First-principles data

Task: estimate the MACE-MPA-0 (machine-learned potential) result for Sn$_{3}$S$_{4}$TeSe (No. 156) (remark: doubtful: it includes the strain energy of another functional's geometry).
Answer: energy of mixing from Sn3S4Se2 and Sn3S4Te2 in the P3m1 structure -1.205 meV/atom